Simulation summary

crystal	method	remark	work of separation [J/m²]
Σ3 (331)/(5 5 11)[11̄0] ATGB in fcc Cu	PBEsol	not checked against measurements	3.47
Σ3 (110)/(114)[11̄0] ATGB in fcc Ag	RPBE	not checked against measurements	1.10
the Σ3 (110)/(114)[1-10] asymmetric tilt grain boundary in rock-salt MgO	r2SCAN	not checked against measurements	2.14
Σ67 (776)[1-10] symmetric tilt grain boundary in bcc W	PBEsol	not checked against measurements	5.28